Simulation summary

With HSE06@PBE, we obtain for an atomically thin sheet of CdHgBr4 an electron affinity χ of 4.61 eV.
With PBEsol, we obtain for the (001) surface plane of halite (NaCl) (11.2 Å thick) an ionization potential (IP) of 6.71 eV. As measured, NaCl (Fm-3m) has an ionisation energy of 9 eV.
With LDA, we obtain for the point defect V(O)^{0} (site 4 of 6) in HfZr3O8 [Amm2, orthorhombic] (24-atom supercell, referenced to the pure elements) (remark: doubtful: it includes the strain energy of another functional's geometry) an E_form of 6.64 eV.
With PBEsol+D3(BJ), we obtain for the (11-20) surface of CuPt-ordered Ga2PAs [R3m] (11.8 Å film) an electron affinity χ of 4.07 eV.
With HSE06@PBE, we obtain for Al2In2BP5 [Cm, monoclinic] a computed bandgap energy of 1.54 eV.
With LDA, we obtain for the (100) surface plane of HfZrC [Pmn21, orthorhombic] (8.3 Å thick) an avg. NN distance rNN of 2.178 Å, a z_max − z_min of the slab's atomic positions of 6.519 Å and a shortest interatomic distance of 2.112 Å.
With PBEsol, we obtain for a thin film exposing the (10-10) face of NbMo2 (t_film ≈ 12 Å, surface ∥ parent {211}_cubic, outermost Mo → Ta) a density of states within about 0.2 eV of the Fermi energy of 0.913 states/eV per atom.
Calculations on a sheet of HfSSe [Cm] (1 layer) with PBE+D3(BJ) yield a cleavage energy of 0.40 J m-2.